{"compound": "ThCr2Si2-type SrRh2As2", "method": "PBEsol", "formation enthalpy [eV atom⁻¹]": -0.80}
{"compound": "Ca3Zn", "space_group": "P-6m2", "method": "MACE-MPA-0 (machine-learned potential)", "formation enthalpy [eV atom⁻¹]": -0.03}
{"compound": "orthorhombic InGa3Al2P6", "space_group": "C222", "method": "HSE06", "theoretical minimum direct band gap [eV]": 2.360}
{"compound": "CaAgMgSi2", "space_group": "I-4m2", "method": "LDA", "near-Fermi-level density of states (DOS, window half-width ≈ 0.2 eV) [states/eV per atom]": 0.189}